Simulation summary

La₄Te₃SeS₃ (space group C2); r2SCAN (remark: doubtful); harmonic mean of the directional hole effective masses: 0.827 m0